{"compound": "a-InGaZnO₄ (low density, 5.53 g/cc)", "system": "In atom (neighbours O at 2.09, 2.15, 2.17, 2.19, 2.20 and 2.49 Å; nearest metal In at 3.25 Å; 2.77 Å from the defect) at interstitial H (charge +1; as a hydroxyl; nearest metals In at 2.6 Å, Zn at 2.7 Å, In at 2.8 Å, Ga at 3.0 Å and In at 3.1 Å)", "method": "r²SCAN", "remark": "not checked against measurements; a learned potential made the glass; without the cell's charged background, about 0.2 eV higher per unit of positive charge; with the core hole its sign may differ", "In 1s XPS binding energy shift (initial-state approximation) referenced to the mean of all In sites in the defect-free film [eV]": -0.05, "ΔE_B(In 1s, initial state) with respect to the same site in the defect-free cell [eV]": 0.34}
{"compound": "amorphous oxide with a metal composition of In:Ga:Zn = 10:1:1", "system": "In atom (bonded to 4 O and 1 H; to 5 O without the defect; 1.93 Å from the defect) at an O vacancy holding one H (charge +1; as H on metal; the missing O was bonded to 3 In; nearest metals In at 1.9 Å, In at 2.2 Å, In at 2.8 Å, In at 3.3 Å and In at 3.6 Å)", "method": "r²SCAN", "remark": "not checked against measurements; a learned potential made the glass; without the cell's charged background, about 0.2 eV higher per unit of positive charge; with the core hole its sign may differ", "In 1s XPS binding energy shift (initial-state approximation) referenced to the mean of all In sites in the defect-free film [eV]": 0.33, "ΔE_B(In 1s, initial state) with respect to the same site in the defect-free cell [eV]": 0.60}
{"compound": "amorphous In-Ga-Zn oxide (In:Ga:Zn = 4:2:3)", "system": "In atom (bonded to 5 O; 3.82 Å from the defect) at an O vacancy holding one H (charge -1; as H on metal; the missing O was bonded to 2 In and 2 Zn; nearest metals Zn at 1.8 Å, Zn at 1.9 Å, In at 2.1 Å, In at 2.5 Å and Zn at 3.6 Å)", "method": "r²SCAN", "remark": "not checked against measurements; a learned potential made the glass; it may ionize in a larger cell; metals trap two of the electrons, and in HSE06 such forms are almost never as stable as charge +1; without the cell's charged background, about 0.2 eV higher per unit of positive charge; with the core hole its sign may differ", "In 1s XPS binding energy shift (initial-state approximation) referenced to the mean of all In sites in the defect-free film [eV]": 0.05, "ΔE_B(In 1s, initial state) with respect to the same site in the defect-free cell [eV]": 0.15}
{"compound": "amorphous indium zinc oxide with an atomic In:Zn ratio of 1:3", "system": "In atom (bonded to 4 O and 1 H; to 5 O without the defect; 1.94 Å from the defect) at an O vacancy holding one H (charge -1; as H on metal; the missing O was bonded to 1 In and 3 Zn; nearest metals Zn at 1.9 Å, Zn at 2.0 Å, Zn at 2.1 Å, In at 2.1 Å and Zn at 3.0 Å)", "method": "r²SCAN", "remark": "not checked against measurements; a learned potential made the glass; it may ionize in a larger cell; metals trap two of the electrons, and in HSE06 such forms are almost never as stable as charge +1; without the cell's charged background, about 0.2 eV higher per unit of positive charge; with the core hole its sign may differ", "In 1s XPS binding energy shift (initial-state approximation) referenced to the mean of all In sites in the defect-free film [eV]": 0.54, "ΔE_B(In 1s, initial state) with respect to the same site in the defect-free cell [eV]": 0.44}
{"compound": "amorphous In-Zn oxide (In:Zn = 1:1)", "system": "In atom (bonded to 5 O; 2.73 Å from the defect) at interstitial H (charge +1; as a hydroxyl; nearest metals In at 2.5 Å, In at 2.7 Å, In at 2.7 Å, Zn at 2.8 Å and Zn at 2.9 Å)", "method": "r²SCAN", "remark": "not checked against measurements; a learned potential made the glass; includes a lasting rearrangement of the glass; without the cell's charged background, about 0.2 eV higher per unit of positive charge; with the core hole its sign may differ", "In 1s XPS binding energy shift (initial-state approximation) referenced to the mean of all In sites in the defect-free film [eV]": 0.04, "ΔE_B(In 1s, initial state) with respect to the same site in the defect-free cell [eV]": 0.22}
{"compound": "amorphous In-Ga-Zn oxide (In:Ga:Zn = 2:1:1)", "system": "In atom (with a share of the trapped electrons; neighbours O at 2.16, 2.27, 2.35 and 2.45 Å; nearest metal In at 2.91 Å; 2.9 Å from the defect) at interstitial H (charge -1; as a hydroxyl; nearest metals Zn at 2.4 Å, Ga at 2.9 Å, In at 2.9 Å, In at 2.9 Å and In at 3.0 Å)", "method": "r²SCAN", "remark": "not checked against measurements; a learned potential made the glass; it may ionize in a larger cell; metals trap two of the electrons, and in HSE06 such forms are almost never as stable as charge +1; without the cell's charged background, about 0.2 eV higher per unit of positive charge; with the core hole its sign may differ", "In 1s XPS binding energy shift (initial-state approximation) referenced to the mean of all In sites in the defect-free film [eV]": 0.35, "ΔE_B(In 1s, initial state) with respect to the same site in the defect-free cell [eV]": 0.08}
{"compound": "amorphous oxide with a metal composition of In:Ga:Zn = 1:1:2", "system": "In atom (neighbours O at 2.14, 2.16, 2.17, 2.23, 2.28 and 2.31 Å; nearest metal Zn at 2.79 Å; 3.24 Å from the defect) at interstitial H (charge +1; as a hydroxyl; nearest metals Zn at 2.3 Å, Ga at 2.4 Å, Ga at 2.7 Å, Zn at 2.9 Å and Zn at 3.1 Å)", "method": "r²SCAN", "remark": "not checked against measurements; a learned potential made the glass; includes a lasting rearrangement of the glass; without the cell's charged background, about 0.2 eV higher per unit of positive charge; with the core hole its sign may differ", "In 1s XPS binding energy shift (initial-state approximation) referenced to the mean of all In sites in the defect-free film [eV]": 0.01, "ΔE_B(In 1s, initial state) with respect to the same site in the defect-free cell [eV]": 0.40}
{"compound": "amorphous oxide with a metal composition of In:Ga:Zn = 5:1:3", "system": "In atom (bonded to 5 O and 1 H; to 6 O without the defect; 2.06 Å from the defect) at an O vacancy holding two H (charge 0; as two H on metals; the missing O was bonded to 2 In and 1 Zn; nearest metals In at 2.1 Å, In at 2.1 Å, Zn at 2.2 Å, In at 3.2 Å and Zn at 3.2 Å)", "method": "r²SCAN", "remark": "not checked against measurements; a learned potential made the glass; with the core hole its sign may differ", "In 1s XPS binding energy shift (initial-state approximation) referenced to the mean of all In sites in the defect-free film [eV]": 0.20, "ΔE_B(In 1s, initial state) with respect to the same site in the defect-free cell [eV]": 0.45}
{"compound": "amorphous In₂O₃ (a-In₂O₃)", "system": "In atom (neighbours O at 2.09, 2.12, 2.14, 2.22, 2.33 and 2.34 Å; nearest metal In at 3.37 Å; 2.57 Å from the defect) at interstitial H (charge +1; as a hydroxyl; nearest metals In at 2.5 Å, In at 2.6 Å, In at 2.7 Å, In at 2.8 Å and In at 3.0 Å)", "method": "r²SCAN", "remark": "not checked against measurements; a learned potential made the glass; without the cell's charged background, about 0.2 eV higher per unit of positive charge; with the core hole its sign may differ", "In 1s XPS binding energy shift (initial-state approximation) referenced to the mean of all In sites in the defect-free film [eV]": -0.04, "ΔE_B(In 1s, initial state) with respect to the same site in the defect-free cell [eV]": 0.31}
{"compound": "amorphous oxide with a metal composition of In:Ga:Zn = 3:1:2", "system": "In atom (bonded to 5 O; 3.25 Å from the defect) at interstitial H (charge -1; as a hydroxyl; nearest metals Ga at 2.4 Å, In at 2.6 Å, Zn at 2.7 Å, In at 2.7 Å and In at 2.9 Å)", "method": "r²SCAN", "remark": "not checked against measurements; a learned potential made the glass; metals trap two of the electrons, and in HSE06 such forms are almost never as stable as charge +1; includes a lasting rearrangement of the glass; without the cell's charged background, about 0.2 eV higher per unit of positive charge; with the core hole its sign may differ", "In 1s XPS binding energy shift (initial-state approximation) referenced to the mean of all In sites in the defect-free film [eV]": 0.28, "ΔE_B(In 1s, initial state) with respect to the same site in the defect-free cell [eV]": -0.05}
{"compound": "amorphous oxide with a metal composition of In:Ga:Zn = 4:1:1", "system": "In atom (bonded to 5 O; to 6 O without the defect; 2.46 Å from the defect) at an O vacancy holding one H (charge -1; as H on metal; the missing O was bonded to 2 In, 1 Ga and 1 Zn; nearest metals Zn at 1.8 Å, In at 1.8 Å, Zn at 2.5 Å, In at 2.7 Å and In at 3.5 Å)", "method": "r²SCAN", "remark": "not checked against measurements; a learned potential made the glass; it may ionize in a larger cell; metals trap two of the electrons, and in HSE06 such forms are almost never as stable as charge +1; without the cell's charged background, about 0.2 eV higher per unit of positive charge; with the core hole its sign may differ", "In 1s XPS binding energy shift (initial-state approximation) referenced to the mean of all In sites in the defect-free film [eV]": -0.18, "ΔE_B(In 1s, initial state) with respect to the same site in the defect-free cell [eV]": -0.01}